Calculations on interstitial O next to interstitial O in HfO2 [Pca21] (charge +1, spin 1/2, about C1 symmetry, nucleus: O with 1 O at 1.32 Å and 3 Hf at 2.15 to 2.80 Å, part of the defect, 1.32 Å from the atom with the most spin) with DFT-HSE06 (remark: this charge is never the stable one; the electron may be partly the host's own) yield a p-projected spin magnetization within the atom's PAW sphere of 0.266 electrons.

With DFT-r2SCAN, we obtain for an O atom (bonded to 4 Zn; 2.99 Å from the defect) at an O vacancy holding one H (charge -1; as H on metal; the missing O was bonded to 1 Ga and 3 Zn; nearest metals Zn at 1.7 Å, Ga at 1.9 Å, Zn at 1.9 Å, Zn at 2.0 Å and Zn at 3.5 Å) in amorphous GaZnO_x (Ga/Zn = 1/2) (remark: such values missed their lab check; a learned potential made the glass; it may ionize in a larger cell; metals trap two of the electrons, and in HSE06 such forms are almost never as stable as charge +1) a ¹⁷O C_Q of -2.45 MHz and an asymmetry parameter η of the electric field gradient tensor of 0.76.

With HSE06 on r2SCAN geometries, we obtain for an O atom (bonded to 2 In, 1 Ga and 1 Zn at 1.91 to 2.24 Å) in amorphous multicomponent oxide with In, Ga and Zn cations in a mole ratio of 1:4:1 (defect-free, quenched sample 7) (remark: such values missed their lab check; a learned potential made the glass) a ¹⁷O C_Q of -2.31 MHz.

Calculations on the band of the C-H stretch of CH3 bonded to N (the lower in wavenumber of 2 such; one mode per cell) at the reacting site after the step SiMe3(NMe2) → SiMe3* + NMe2* on bare InAs(110) (1.6 nm² cell) with r2SCAN+rVV10 (remark: the product may have lower forms) yield a bond length averaged over the stretching bonds of 1.105 Å and an interatomic force constant along the bond axis, from the Cartesian Hessian of 26.2 eV/Å².

With B3LYP-D4/C-PCM, we obtain for the second transition state of water attack on the SiO2 model cluster Si(OH)2F-OSiH3 in aqueous solution (Si–O cleavage pathway) (4 further explicit waters, in pure water, associative path; at this point: H transfer) a Si-O bond distance (bond to the leaving group) of 1.663 Å and a magnitude of the imaginary wavenumber of 477 cm^-1.

With r2SCAN+rVV10, we obtain for the band of the symmetric C-H stretch of CH3 bonded to O (one mode per cell) at the reacting site before the step OMe* → H2C=O* + H* (earlier: OMe is adsorbed alone) on bare Ru(0001) (1.0 nm² cell) (remark: such values missed their lab check in r2SCAN+rVV10) a harmonic normal-mode frequency of 3000 cm^-1, an anharmonic frequency (Morse estimate) of 2869 cm^-1 and a harmonic frequency with H replaced by D of 2144 cm^-1.

Calculations on gaseous Ru(OH)3 (name: trihydroxoruthenium) with binary-encounter-Bethe (BEB) theory on G0W0 levels//ωB97X-D3(BJ) (remark: not checked against measurements) yield a total EI cross section (70 eV) of 12.3 Å², a total EI cross section (100 eV) of 12.4 Å², a total EI cross section (200 eV) of 10.5 Å², a total EI cross section (500 eV) of 6.47 Å² and a total EI cross section (1000 eV) of 4.01 Å².

With RPBE//r2SCAN+rVV10, we obtain for the etch step ClF3(g) → ClF2 (on a further N) + F (on the site's own Si), with none of the surface's bonds parted (the first reaction of ClF3 near the Si-N back bond of (*N)SiF3; once the site has reacted with 2 HF) on non-crystalline Si3N4 with areal densities of 4.3 fluorine atoms/nm² and 4.3 NH groups/nm² (at a site with one Si that starts bonded to F at 1.57, F at 1.58, F at 1.58 and N at 1.67 Å, 1.16 nm² cell) (remark: not checked against measurements; one patch of a glass that a learned potential made; one site of one small amorphous model; the surface is metastable, as it has a lower form) an E_ads of the reactant (negative if bound) of -0.38 eV.